First-principles data

formula; system; functional; greatest distance by which a membrane atom is displaced [angstrom]; total magnetization [μ_B]
one H₂O molecule on suspended single-layer hexagonal BN containing an 16-atom vacancy of four rings fused as in pyrene, with 10 edge atoms each passivated by a single H; in the vdW physisorption well on the side called upper, the two sides of the relaxed defect not being equivalent; r²SCAN+rVV10; 0.14; 0.00